| formula | space group | system | functional | remark | substitution energy E_sub [eV] |
|---|---|---|---|---|---|
| LaY₂In₉ | No. 123 | Ta substitutional on Y, sublattice concentration 1/4 | DFT-r2SCAN | doubtful | 3.45 |
| PtZn3 | Pmmn | Au substituting for Pt, 1 in 8 | DFT-PBEsol | - | 0.86 |
| Ta4VC5 | I4/mmm | O substituting for C (next to 6 Ta), 1 in 25 | DFT-HSE06 | doubtful: it includes the strain energy of another functional's geometry | -2.46 |
| RuSn₂ | No. 140 | Mg substitutional on Sn, sublattice concentration 1/16 | DFT-PBEsol | - | 0.21 |
| PtSTe | No. 6 | Cl substitutional on S (site 3 of 4), sublattice concentration 1/16 | optB88-vdW | doubtful: it includes the strain energy of another functional's geometry | -0.10 |
| Ir₂PdSn₄ | No. 166 | Zn substitutional on Sn (6-fold site), sublattice concentration 1/16 | optB88-vdW | doubtful: it includes the strain energy of another functional's geometry | 0.50 |
| epsilon-Fe2N-type W₂C | - | Br substitutional on C (site 1 of 2), sublattice concentration 1/9 | PET-OMat-S (machine-learned potential) | - | 6.90 |
| InSb2Se3 | P-3m1 | As substituting for Sb (3-fold site), 1 in 12 | DFT (LDA) | doubtful: it includes the strain energy of another functional's geometry | -0.06 |